First-principles data

According to MACE-MPA-0 (machine-learned potential), tetragonal ordered Ta0.5Nb0.5Co3 (P4/mmm, no. 123) has a bulk modulus B of 238 GPa.

At the rVV10 level, monoclinic ordered ScIn0.5Ga0.5S3 (Pm, no. 6) shows a bulk modulus B of 29 GPa.

According to HSE06, ScYPtGa (Amm2) has a bulk modulus B of 86 GPa.

According to PBEsol+D3, I4Br3F (Imm2) (remark: doubtful: it relaxed to a cell whose proportions differ from the given one's by over 8%) has a bulk modulus B of 23 GPa.